DFT results

formula, space group, theory, bulk modulus [GPa]
tetragonal BaCdBi₂, "I4/mmm, #139", r2SCAN+rVV10, 37